First-principles data

| crystal | system | method | remark | TS energy vs. the neutral site alone plus a free H atom [eV] | E$_{final}$ (ref. neutral site + isolated H atom) [eV] |
|---|---|---|---|---|---|
| missing O atom near the interface of noncrystalline SiO$_2$ with the β-Ga$_2$O$_3$($\bar{2}$01) surface | 5.1 Å into the amorphous SiO2 from interface 1, total charge 0, reaction: Si-Si + a free H atom → Si• + H-Si, or a bridge of H | DFT-r2SCAN | one path at one site in one model; not checked against measurements | 0.04 | -1.26 |